DFT results

We ran DFT-r2SCAN on Rh4CaCsAs4 (P4/mmm, no. 123) and found that its formation energy is -0.78 eV/atom.
We ran r2SCAN+rVV10 on Ba2KTe3 (C2/m, no. 12) and found that its formation energy is -1.71 eV/atom.
In experiments on TlBr3 (phase not stated), the formation enthalpy is -59 kcal/mol (298 K). When TlBr3 (I4132, no. 214) is calculated with DFT-r2SCAN, the formation energy is -0.58 eV/atom.
We ran DFT-r2SCAN on Rh6RuB3 (P63mc, no. 186) (NM calculation) and found that its formation energy is -0.24 eV/atom.